Calculated properties

scalar-relativistic Hartree-Fock gives a neutral Sr atom interacting with a neutral Au atom in vacuum (lowest electronic state found, relative to the separate atoms) (remark: not checked against measurements) an energy relative to the separated atoms at R = 0.8 Å of 667.2 eV, an energy relative to the separated atoms at R = 0.9 Å of 408.1 eV, an energy relative to the separated atoms at R = 1 Å of 253.6 eV, an energy relative to the separated atoms at R = 1.1 Å of 160.9 eV, an energy relative to the separated atoms at R = 1.2 Å of 104.0 eV and an energy relative to the separated atoms at R = 1.3 Å of 68.28 eV.
HSE06 ΔSCF on r²SCAN geometries predicts that an O atom (neighbours Ga at 1.84 Å (which has 4 O), Ga at 1.86 Å (5 O), In at 2.16 Å (5 O); 2.59 Å from the defect) at interstitial H (charge -1; as H on metal; nearest metals Zn at 1.7 Å, In at 1.9 Å, Zn at 2.7 Å, In at 2.9 Å and Ga at 3.3 Å) in a-InGaZnO4 (remark: not checked against measurements; a learned potential made the glass; usually not the lowest form at this charge; includes a lasting rearrangement of the glass; without the cell's charged background, about 0.2 eV higher per unit of positive charge) has an O 1s core-level binding energy shift relative to the O average in the defect-free film of 0.48 eV.
r²SCAN+rVV10//rev-vdW-DF2 predicts that Ta(C2H4)(CH3)3Cl* → Ta(CH3)3Cl* + C2H4* on Al-terminated Al3Ta(110) (remark: the same calculation in rev-vdW-DF2 missed its lab check; a lower path, on which other bonds change too, may exist) has an ETS − EIS, with the adsorbed reactant as initial state of 1.61 eV.
LDA gives Ti-doped t-HfO2 (P42/nmc, 12.5% Ti on cation sites) (clamped to the polar phase's (001) plane at -2% biaxial strain, in its own lowest orientation, one quasi-random Hf28Ti4O64 cell) (remark: not checked against measurements; the tetragonal cell is distorted, and is tetragonal only on average) a computed energy gap (counting any defect levels) of 3.22 eV.